pristine (0001) facet of α-phase Al2O3, O atom (bonded to C, and to Al of the surface; one of 2 alike) of intact adsorbed CoCp(CO)2, coverage 0.73 per nm² / r2SCAN ΔSCF on r2SCAN+rVV10 geometries (remark: its lab check passed, but had no case like this; less sure, as electrons probably drifted into a level that the hole pulls down) / core-level O 1s binding energy (from the vacuum level of the adsorbate-free surface, calibrated to one measured line): 539.83 eV / core-level O 1s binding-energy shift (relative to the substrate's own line): 4.49 eV / final-state (screening) part of the O 1s shift (relative to the substrate's own line): 0.00 eV
amorphous SiO2 after drying, with 1.4 free OH/nm² and exposed, strained Si centers, surface O atom (bonded to Si, and to Hf of the adsorbate; 0.2 Å below the adsorbate-free surface's top heavy atom) beside reacted HfI4 (inserted into a surface Si-O bond), coverage 0.69 per nm² / r2SCAN ΔSCF on r2SCAN+rVV10 geometries (remark: its lab check passed, but had no case like this; one small patch, and a learned potential made the glass; the surface is metastable, as it has a lower form; other products may be lower) / core-level O 1s binding energy (from the vacuum level of the adsorbate-free surface, calibrated to one measured line): 537.11 eV / core-level O 1s binding-energy shift (relative to the substrate's own line): -1.06 eV / initial-state part of the O 1s shift (relative to the substrate's own line): 0.00 eV / final-state (screening) part of the O 1s shift (relative to the substrate's own line): -1.06 eV
O-enriched TiN(001)/monoclinic HfO2(010)/TiN(001) heterostructure (O excess of 7.5 nm⁻²), O atom (bonded to 2 Ti at 1.93 to 2.14 Å and 2 Hf at 2.13 to 2.46 Å; 4.6 Å from the defect's centre; 1.9 Å into the monoclinic HfO2(010) from the electrode's outer plane) at an O vacancy (2.1 Å into the monoclinic HfO2(010) from the electrode's outer plane) in a stack / PBEsol ΔSCF on r2SCAN geometries (remark: atoms' shifts narrowly missed their lab check; one small model of the interface; includes a wider rearrangement of the stack; the oxide's binding energies are probably too high) / core-level O 1s binding energy (from the Fermi level, calibrated to one measured line): 530.43 eV
pristine monoclinic HfO2(-111), surface O atom (bonded to 3 Hf, and to Hf of the adsorbate; 0.4 Å below the adsorbate-free surface's top heavy atom) beside intact adsorbed Hf(NEtMe)4, coverage 0.76 per nm² / r2SCAN ΔSCF on r2SCAN+rVV10 geometries (remark: its lab check passed, but had no case like this) / core-level O 1s binding energy (from the vacuum level of the adsorbate-free surface, calibrated to one measured line): 535.26 eV / core-level O 1s binding-energy shift (relative to the substrate's own line): -0.22 eV / initial-state part of the O 1s shift (relative to the substrate's own line): -0.09 eV / final-state (screening) part of the O 1s shift (relative to the substrate's own line): -0.13 eV